crystal  space group  case  functional  E_vac − E_CBM [eV]
ordered Mg0.4Cd0.6Te(100) slab  I-4m2  9.2 Å film  HLE17  4.42